DFT results

perovskite CaTiO3 with 4 La for Ca and 4 Ga for Ti in 8 formula units, one quasi-random cell, stress-free, space group P1; HSE06 on r²SCAN+rVV10 geometries (remark: not checked against measurements); calculated E$_{g}$ 4.23 eV
a 4-layer stack of H-MoTe2 in AbA CaC AcA CbC stacking, sites lettered from the bottom, anions in capitals; LDA (remark: not checked against measurements); calculated E$_{g}$ 0.77 eV
Pca2₁ ZrO$_{2}$ with 3.12% Mg on cation sites, compensated by vacancies on 1.56% of O sites, (001) layer biaxially strained by +2%, one Zr$_{31}$MgO$_{63}$ quasirandom cell, no configurational averaging; HSE06 on r²SCAN+rVV10 geometries (remark: not checked against measurements); calculated E$_{g}$ (counting any defect levels) 5.12 eV
Pca2₁ HfO$_{2}$ with 6.25% La on cation sites, compensated by vacancies on 1.56% of O sites, (111) layer biaxially strained by -2%, one Hf$_{30}$La$_{2}$O$_{63}$ quasirandom cell, no configurational averaging; HSE06 on r²SCAN+rVV10 geometries (remark: not checked against measurements); calculated E$_{g}$ (counting any defect levels) 5.06 eV
polar orthorhombic HfO$_{2}$ (space group Pca2₁), (111) film, ε$_{xx}$ = ε$_{yy}$ = +3%; HSE06 on r²SCAN+rVV10 geometries (remark: not checked against measurements); calculated E$_{g}$ 6.09 eV
(In, Ta)-codoped t-Hf$_{0.5}$Zr$_{0.5}$O$_{2}$ (P42/nmc) with dopants on 6.25% and 6.25% of cation sites, respectively, σ = 0, single SQS configuration, Hf$_{14}$Zr$_{14}$In$_{2}$Ta$_{2}$O$_{64}$; HSE06 (remark: not checked against measurements); calculated E$_{g}$ (counting any defect levels) 5.51 eV
wz-GaN with a cation-site Gd concentration of 8.33%, (0001) layer biaxially strained by -2%, one Ga$_{44}$Gd$_{4}$N$_{48}$ quasirandom cell, no configurational averaging; r2SCAN (remark: the same calculation in HSE06 missed its lab check; 4f levels left out); calculated E$_{g}$ (counting any defect levels) 2.40 eV
polar orthorhombic (Pca21) HfO2 with Ba on 3.12% of the cation sites and compensating vacancies on 1.56% of the O sites, (001) film at 0% biaxial strain, one quasi-random Hf31BaO63 cell, uniform polarization reversal with the polar and spacer layers swapping roles; HSE06 on r²SCAN+rVV10 geometries; calculated E$_{g}$ (at the transition state) 5.43 eV
Mg-Hf codoped zincblende GaN with 16.7% and 16.7% of the cations replaced, respectively, σ = 0, single SQS configuration, Ga$_{32}$Mg$_{8}$Hf$_{8}$N$_{48}$; r²SCAN+rVV10 (remark: the same calculation in HSE06 missed its lab check); calculated E$_{g}$ (counting any defect levels) 2.30 eV
cubic zinc-blende ZnO with 8.33% of the cations substituted by Be, σ = 0, single SQS configuration, Zn$_{44}$Be$_{4}$O$_{48}$; HSE06 on r²SCAN+rVV10 geometries (remark: this method missed its lab check); calculated E$_{g}$ (counting any defect levels) 2.70 eV
coherent rutile TiO$_{2}$/SiO$_{2}$ multilayer with periodic (100) stacking, 1 and 1 cation planes in turn, stress-free, space group Cmmm; HSE06 on r²SCAN+rVV10 geometries (remark: not checked against measurements); calculated E$_{g}$ 2.70 eV
Pca2₁ ZrO$_{2}$ with 6.25% Sc on cation sites, compensated by vacancies on 1.56% of O sites, (111) film, ε$_{xx}$ = ε$_{yy}$ = -3%, single SQS cell (Zr$_{30}$Sc$_{2}$O$_{63}$), lowest unconstrained switching pathway found, 32 f.u. switched; HSE06 on r²SCAN+rVV10 geometries; calculated E$_{g}$ (at the transition state) 5.22 eV